At the r²SCAN+D3(BJ)-ATM level, a neutral Te antisite on the Bi site (TeBi) (next to 2 Se and 4 Te) in a sheet of Bi2Sb4SeTe8 (30 atoms/cell) (remark: doubtful) shows a work function Φ of 4.78 eV. According to SOGGA, the (010) surface of V11Cr in Cmmm (12.5 Å film) has a work function Φ of 4.82 eV. At the DFT-PBEsol level, a neutral vacant Co site (VCo) in Ru2RhCoAl4 in R-3m (32-atom cell, chemical potentials of the pure elements) shows a formation energy of 1.86 eV. According to DFT-HSE06, a (11-20)-oriented Cs5CuSb2 surface in R-3m (film thickness 12.7 Å) has a VBM depth below vacuum of 2.24 eV. According to MACE-MPA-0 (machine-learned potential), PtNiCu6 in C2/m has a formation energy of -0.05 eV/atom. At the PBEsol+DMFT level, a neutral Zr vacancy (next to 8 Rh) in Zr3RuRh2 in P4/mmm (24-atom cell) shows a max. long-lived d moment (PM state) of 0.088 Bohr magnetons and a largest unscreened (instantaneous) d-shell local moment of 1.478 Bohr magnetons. According to HISS, a (110)-oriented Sr2Mn2SnO8 surface in C2/m (film thickness 15.5 Å) has a maximum local spin moment of 2.796 Bohr magnetons. At the DFT-PBEsol level, substitutional S on the As site (SAs) (site 2 of 2) in Y4SiAs2Se in I-4m2 (1 of 8 replaced) shows an electronic DOS in a window of about ±0.4 eV centered on the Fermi energy of 0.207 states/eV per atom.